Formula & Case & Method & Remark & Quadrupole coupling eQVzz/h of ²⁷Al [MHz] & Field-gradient asymmetry η & Net spin on the atom (in its Voronoi cell) [electrons] & Net s spin on the atom (in its PAW sphere) [electrons] & Net p spin on the atom (in its PAW sphere) [electrons] & Net d spin on the atom (in its PAW sphere) [electrons] \\
\hline
2H-AlN & Li–C defect pair (Li_Al–C_N), charge 0, spin 1/2, about Cs symmetry, nucleus: Al with 4 N at 1.86 to 2.04 Å, 3.21 Å from the atom with the most spin, mean of 2 alike & HSE & this charge is never the stable one & 7.84 & 0.79 & 0.016 & 0.003 & 0.007 & 0.002 \\